First-principles data

| Formula | System | Functional | Remark | Segregation energy from a substitutional site in bulk Mo (negative if bound) [eV] |
|---|---|---|---|---|
| Pt at the Σ3 (111)[1-10] symmetric tilt grain boundary in bcc Mo | substituting on the most open Mo site, one solute atom per 0.69 nm² | r2SCAN meta-GGA | this method missed its lab check | -1.47 |